the aqueous cleavage of the Si-C bond of SiF3-C6H5 (a cluster model of a low-k film, as made or after a plasma) by HF2⁻ (3 further explicit waters, etchant at 1 mol/L, associative path) was studied in r²SCAN-D4/SMD//B3LYP-D4 (remark: this method missed its lab check; the change with temperature is unreliable), where its log10 of the Eyring rate per bond in s⁻¹ (80 °C, 1 mol/L of etchant) equals 2.6.

Within PBE0-D3(BJ)/SMD//B3LYP-D4, the aqueous cleavage of the Ge-O bond of Ge(GeH3)(OH)2-OGeH3 (a cluster model of germanium's native oxide) by F⁻ (3 further explicit waters, etchant at 1 mol/L, associative path) (remark: this method missed its lab check; the change with temperature is unreliable) is found to have a log10 of the Eyring rate per bond in s⁻¹ (80 °C, 1 mol/L of etchant) of 0.0.

Within r²SCAN-D4/SMD//B3LYP-D4, NH2O⁻-mediated Ge–Si bond scission in the SiGe model cluster GeH(SiH3)2-SiH3 in water (direct reaction in 1 M etchant without forming an adduct, 3 extra explicit solvent waters) (remark: this method missed its lab check; the change with temperature is unreliable; ωB97M-V's barriers for Ge and SiGe are far above those from measured etch rates) is found to have a log10 of the Eyring rate per bond in s⁻¹ (80 °C, 1 mol/L of etchant) of -7.8.

Within PBE0-D3(BJ)/SMD//B3LYP-D4, Sc(OH)2(H2O)–OSc(OH)2(H2O) + H3O⁺(aq) (Sc–O acid hydrolysis, Sc2O3 cluster model) (reactants plus 3 explicit H2O, etchant conc. 1 M, hydrolysis route) (remark: this method missed its lab check; the change with temperature is unreliable; the metal has fewer neighbors than in many solids, so may react far more easily than its film; the metal may hold too few waters; ωB97M-V's barriers on metals are below measured ones; forms with a further bridge, which can be much lower, were left out) is found to have a log10 of the Eyring rate per bond in s⁻¹ (80 °C, 1 mol/L of etchant) of 6.6 and a log10 of the Eyring rate per bond in s⁻¹ (160 °C, 1 mol/L of etchant) of 7.5.

the aqueous cleavage of the Si-O bond of SiH-O at a corner of the cage Si4O6, whose other corners bear H (a cluster model of hydrogen silsesquioxane) by F⁻ (associative attack at 1 molar etchant, with 3 more water molecules included explicitly) was studied in LC-ωPBE-D3(BJ)/SMD//B3LYP-D4 (remark: this method missed its lab check; the change with temperature is unreliable; rough, as its top isn't a saddle), where its log10 of the Eyring rate per bond in s⁻¹ (80 °C, 1 mol/L of etchant) equals 5.3.

Si-Si scission by OH⁻(aq) (Si model cluster: SiH(SiH3)2-SiH3) (associative attack at 1 molar etchant, with 4 more water molecules included explicitly) was studied in DLPNO-CCSD(T)/CBS//B3LYP-D4 plus ωB97M-V/SMD solvation (remark: this method missed its lab check; the change with temperature is unreliable), where its log10 of the Eyring rate per bond in s⁻¹ (80 °C, 1 mol/L of etchant) equals 1.7.

the SiON wet-etch step in which H2PO4⁻ cleaves the Si-N bond of the model cluster Si(OSiH3)(NH2)2-NHSiH3 in water (associative attack at 1 molar etchant, with 3 more water molecules included explicitly) was studied in r²SCAN-D4/SMD//B3LYP-D4 (remark: this method missed its lab check; the change with temperature is unreliable; ωB97M-V's Si-N barriers are far below those from measured etch rates), where its log10 of the Eyring rate per bond in s⁻¹ (80 °C, 1 mol/L of etchant) equals 7.6 and its log10 of the Eyring rate per bond in s⁻¹ (160 °C, 1 mol/L of etchant) equals 6.7.

Within ωB97M-V/C-PCM//B3LYP-D4, Si-O bond breaking by H3PO4(aq) in SiO2 modeled as a Si(OSiH3)(OH)2-OSiH3 cluster (no added explicit water, 1 mol L⁻¹ etchant, associative reaction path) (remark: this method missed its lab check; the change with temperature is unreliable) is found to have a log10 of the Eyring rate per bond in s⁻¹ (80 °C, 1 mol/L of etchant) of -0.2 and a log10 of the Eyring rate per bond in s⁻¹ (160 °C, 1 mol/L of etchant) of 0.3.

the aqueous cleavage of the Si-O bond of SiH2(SiH3)-OH (a cluster model of silicon) by F⁻ (associative attack at 1 molar etchant, with 3 more water molecules included explicitly) was studied in r²SCAN-D4/SMD//B3LYP-D4 (remark: this method missed its lab check; rough, as its top isn't a saddle), where its log10 of the Eyring rate per bond in s⁻¹ (25 °C, 1 mol/L of etchant) equals -1.5.

Ti-O bond breaking by HCl(aq) in TiO2 modeled as a Ti(OH)2F-OTi(OH)3 cluster (microsolvated by 3 additional H2O, c(preassociated etchant) = 1 mol/L, entering ligand first adds to the metal center) was studied in PBE0-D3(BJ)/SMD//B3LYP-D4 (remark: this method missed its lab check; the change with temperature is unreliable; a lower path may exist; the metal has fewer neighbors than in many solids, so may react far more easily than its film; the metal may hold too few waters; ωB97M-V's barriers on metals are below measured ones; forms with a further bridge, which can be much lower, were left out), where its log10 of the Eyring rate per bond in s⁻¹ (80 °C, 1 mol/L of preassociated etchant) equals 6.0.

the aqueous cleavage of the Ta-O bond of TaO(OH)2-OTaO(OH)2 (a cluster model of Ta2O5) by F⁻ (4 further explicit waters, etchant at 1 mol/L, a path on which the metal first binds the new group) was studied in PBE0-D3(BJ)/SMD//B3LYP-D4 (remark: this method missed its lab check; the change with temperature is unreliable; the metal has fewer neighbors than in many solids, so may react far more easily than its film; the metal may hold too few waters; ωB97M-V's barriers on metals are below measured ones; forms with a further bridge, which can be much lower, were left out), where its log10 of the Eyring rate per bond in s⁻¹ (80 °C, 1 mol/L of etchant) equals 4.9.

Si(OSiH3)2(SiH3)-H + H2O (aq, H3PO4-assisted), Si-H bond cleavage (native oxide of Si cluster) (associative attack at 1 molar etchant, with 3 more water molecules included explicitly) was studied in PBE0-D3(BJ)/SMD//B3LYP-D4 (remark: this method missed its lab check; the change with temperature is unreliable), where its log10 of the Eyring rate per bond in s⁻¹ (80 °C, 1 mol/L of etchant) equals -2.6 and its log10 of the Eyring rate per bond in s⁻¹ (160 °C, 1 mol/L of etchant) equals -1.9.

Within r²SCAN-D4/SMD//B3LYP-D4, aqueous-phase rupture of the Si–O linkage by H2O, facilitated by H3PO4, in tin silicate modeled as the cluster Si(OH)3-OSn(OH)3 (associative attack at 1 molar etchant, with 3 more water molecules included explicitly) (remark: this method missed its lab check; the change with temperature is unreliable; the metal has fewer neighbors than in many solids, so may react far more easily than its film; the metal may hold too few waters; forms with a further bridge, which can be much lower, were left out) is found to have a log10 of the Eyring rate per bond in s⁻¹ (80 °C, 1 mol/L of etchant) of 1.4 and a log10 of the Eyring rate per bond in s⁻¹ (160 °C, 1 mol/L of etchant) of 3.3.

Within LC-ωPBE-D3(BJ)/SMD//B3LYP-D4, hydrolysis of the Ti-O bond of TiF3-OSi(OH)3 under acidic conditions with H3O⁺ in aqueous solution (cluster model of a silicate of Ti) (reactants plus 3 explicit H2O, etchant conc. 1 M, hydrolysis route) (remark: this method missed its lab check; the change with temperature is unreliable; the metal has fewer neighbors than in many solids, so may react far more easily than its film; the metal may hold too few waters; ωB97M-V's barriers on metals are below measured ones; forms with a further bridge, which can be much lower, were left out) is found to have a log10 of the Eyring rate per bond in s⁻¹ (80 °C, 1 mol/L of etchant) of 3.9 and a log10 of the Eyring rate per bond in s⁻¹ (160 °C, 1 mol/L of etchant) of 3.5.

Within ωB97M-V/C-PCM//B3LYP-D4, H3PO4-assisted hydrolysis of the Si-O bond of Si(CH2OH)(OH)2-OSiH3 in water (cluster model of a low-k film or silane monolayer) (associative attack at 1 molar etchant, with 3 more water molecules included explicitly) (remark: this method missed its lab check; the change with temperature is unreliable) is found to have a log10 of the Eyring rate per bond in s⁻¹ (80 °C, 1 mol/L of etchant) of -0.5 and a log10 of the Eyring rate per bond in s⁻¹ (160 °C, 1 mol/L of etchant) of -0.1.

Within r²SCAN-D4/SMD//B3LYP-D4, OH⁻-mediated Ta–O bond scission in the Ta2O5 model cluster TaO(OH)2-OTaO(OH)2 in water (reactants plus 3 explicit H2O, etchant conc. 1 M, hydrolysis route) (remark: this method missed its lab check; the change with temperature is unreliable; the metal has fewer neighbors than in many solids, so may react far more easily than its film; the metal may hold too few waters; ωB97M-V's barriers on metals are below measured ones; forms with a further bridge, which can be much lower, were left out) is found to have a log10 of the Eyring rate per bond in s⁻¹ (80 °C, 1 mol/L of etchant) of 5.3.

the aqueous oxidation of the Si-Si bond of SiH(OH)-SiH2 in the ring SiH(OH)(SiH2)3 (a cluster model of amorphous silicon) by HO2⁻ (1 M etchant, +3 explicit H2O, multi-step oxidation) was studied in ωB97M-V/C-PCM//B3LYP-D4 (remark: this method missed its lab check; the change with temperature is unreliable), where its log10 of the Eyring rate per bond in s⁻¹ (80 °C, 1 mol/L of etchant) equals 6.1.

Within r²SCAN-D4/SMD//B3LYP-D4, the reaction of the F⁻ anion with Si(OSiH3)(OH)2–OSiH3 (model compound for SiO2) that cleaves the Si–O linkage in water (associative attack at 1 molar etchant, with 6 more water molecules included explicitly) (remark: this method missed its lab check; the change with temperature is unreliable) is found to have a log10 of the Eyring rate per bond in s⁻¹ (80 °C, 1 mol/L of etchant) of 3.7.

Within r²SCAN-D4/SMD//B3LYP-D4, neutral Ge–Si bond hydrolysis in Ge(SiH3)(OH)2–SiH3 (SiGe cluster model) in water (microsolvated by 6 additional waters, in pure water, direct adduct-free channel) (remark: this method missed its lab check; the change with temperature is unreliable; ωB97M-V's barriers for Ge and SiGe are far above those from measured etch rates) is found to have a log10 of the Eyring rate per bond in s⁻¹ (80 °C, in pure water) of -9.3 and a log10 of the Eyring rate per bond in s⁻¹ (160 °C, in pure water) of -7.1.

Within DLPNO-CCSD(T)/CBS//B3LYP-D4 plus ωB97M-V/SMD solvation, the aqueous oxidation of the Si-H bond of SiH(CH3)2-H (a cluster model of hydrogen-rich SiC or SiCO) by H2O2 (+3 explicit H2O, 1 M etchant, 1-step oxidation) (remark: this method missed its lab check; the change with temperature is unreliable; another saddle is lower in this method) is found to have a log10 of the Eyring rate per bond in s⁻¹ (80 °C, 1 mol/L of etchant) of -11.0.

Within r²SCAN-D4/SMD//B3LYP-D4, the aqueous cleavage of the Si-N bond of Si(NHSiH3)(OH)2-NHSiH3 (a cluster model of silicon nitride) by two HF (3 further explicit waters, etchant at 1 mol/L, its parts already together, associative path) (remark: this method missed its lab check; the change with temperature is unreliable; ωB97M-V's Si-N barriers are far below those from measured etch rates) is found to have a log10 of the Eyring rate per bond in s⁻¹ (80 °C, 1 mol/L of preassociated etchant) of 4.4.

the aqueous cleavage of the Si-O bond of Si(OH)3-OSO2OH (a cluster model of SiO2 in sulfuric acid) by HO2⁻ (keeping its O-O bond) (3 further explicit waters, etchant at 1 mol/L, associative path) was studied in LC-ωPBE-D3(BJ)/SMD//B3LYP-D4 (remark: this method missed its lab check; the change with temperature is unreliable), where its log10 of the Eyring rate per bond in s⁻¹ (80 °C, 1 mol/L of etchant) equals 5.8.

the aqueous cleavage of the Si-O bond of Si(OSiH3)2(O⁻)-OSiH3 (a cluster model of SiO2 in an alkali) by OH⁻ (associative attack at 1 molar etchant, with 3 more water molecules included explicitly) was studied in LC-ωPBE-D3(BJ)/SMD//B3LYP-D4 (remark: this method missed its lab check; the change with temperature is unreliable; continuum solvation is poor at so high a charge), where its log10 of the Eyring rate per bond in s⁻¹ (80 °C, 1 mol/L of etchant) equals -1.0.

the aqueous cleavage of the Si-O bond of Si(OH)2F-OSi(OH)3 (a cluster model of SiO2) by H3PO4 (6 further explicit waters, etchant at 1 mol/L, associative path) was studied in r²SCAN-D4/SMD//B3LYP-D4 (remark: this method missed its lab check; the change with temperature is unreliable), where its log10 of the Eyring rate per bond in s⁻¹ (80 °C, 1 mol/L of etchant) equals 3.7 and its log10 of the Eyring rate per bond in s⁻¹ (160 °C, 1 mol/L of etchant) equals 3.1.